Nb_Zr in freestanding 1L ZrNCl (β phase); HSE06 hybrid DFT (remark: a shallow level, mostly set by the cell's size; depends on the cell's size; such values missed their lab check); (0/+) charge transition level above the VBM: 2.46 eV; (0/+) charge transition level below the CBM: 0.43 eV; ε(+1/0) − E_vac: -4.97 eV